First-principles data

InAlNSb (P2$_{1}$/m, monoclinic)
functional: mBEEF
density of electronic states g(E) within roughly 0.2 eV on either side of the Fermi level: 0.175 states/eV per atom

Fe3CoPd2 (C2/m)
functional: rVV10
density of electronic states g(E) within roughly 0.2 eV on either side of the Fermi level: 0.817 states/eV per atom
spin polarization P close to the Fermi level: -60.67 %
max. atomic spin moment m$_{s}$: 2.764 μ_B

Sr$_{3}$Cu$_{2}$O$_{5}$ (Immm, orthorhombic)
functional: LAK
calculated E$_{g}$: 0.0 eV

Al$_{8}$Sb$_{7}$As (Fmm2, orthorhombic)
functional: MS0
formation energy from the elements: -0.3 eV per atom

MnFe3PdPt5 (Pmm2), on the lattice of MnFe3PdNi5
functional: r2SCAN meta-GGA
remark: doubtful: it relaxed to a cell whose proportions differ from the given one's by over 8%
calculated E$_{g}$: 0.0 eV

Si$_{2}$N$_{2}$O (Cmc2$_{1}$, orthorhombic), +2.4% shear strain between [100] and [010]
functional: GGA-PBEsol
effective mass of electrons: 0.46 m0

Y$_{2}$NP (P4/nmm, tetragonal), at 2 GPa
functional: TM
atomic volume: 19 Å³ per atom

Li$_{2}$AlGaSe$_{2}$Te$_{2}$ (P1, triclinic)
functional: AM05
remark: doubtful
harmonic average of the effective mass of holes over crystal directions: 0.744 m0

BaBiSe$_{2}$F (P4/nmm, tetragonal)
functional: GGA-PBEsol
lowest Γ-point phonon frequency excluding acoustic modes (imaginary reported as negative): -60.01 cm-1

BaV$_{4}$O$_{6}$ (P4/mmm, tetragonal)
functional: GGA-PBEsol
atomic volume: 11 Å³ per atom

Zr$_{2}$TiSn$_{2}$Se$_{10}$ (P3m1, trigonal), -0.8% uniaxial strain along [1-100]
functional: HSE06+D3
calculated lowest direct band-gap energy E$_{dir}$: 0.982 eV
strain energy E$_{s}$: 0.213 meV/atom
uniaxial tensile stress (negative in compression): -0.899 GPa

Cd$_{3}$HgSe$_{4}$ (R3m, rhombohedral)
functional: HSE06 hybrid DFT
ρ: 6.087 g/cm³
mean nearest-neighbor separation: 2.663 angstrom
lattice constant a: 4.352 angstrom
c lattice constant: 42.60 angstrom
average distance from the Hg site to its 4 nearest neighbors: 2.671 angstrom

C2H8N4O3 (P21/c), at 1.5 GPa
functional: vdW-DF-C09
remark: doubtful
effective mass of electrons: 2.46 m0

Al$_{4}$N$_{3}$P (Amm2, orthorhombic)
functional: vdW-DF2
compression modulus: 132 GPa

C$_{14}$H$_{10}$N$_{2}$ (P2$_{1}$/c, monoclinic), at 2 GPa
functional: HSE06+D3(BJ)
calculated E$_{g}$: 3.3 eV

Si$_{5}$CSn$_{4}$ (R3m, rhombohedral), -1% biaxial strain in the (11-20) plane
functional: r2SCAN meta-GGA
c lattice constant: 49.36 angstrom
ρ: 4.498 g/cm³
mean nearest-neighbor separation: 2.392 angstrom
minimum distance from Sn to its nearest neighbors: 2.201 angstrom
longest Sn–neighbour distance in the first coordination sphere: 2.584 angstrom
ε$_{zz}$ (z normal to the (11-20) plane): 0.597 %